Computed values

The V_Ga–Zr_Ga pair in β-gallium oxide (in its lowest form at each charge) was studied in r2SCAN meta-GGA (remark: the supercell may bias an open shell's anisotropy; not checked against measurements), where its rate of change of formation energy with (001) in-plane biaxial tensile strain at charge 0 equals -37 meV/% and its strain derivative of the defect formation energy under uniaxial tension along [100], charge state 0 equals -33 meV/%.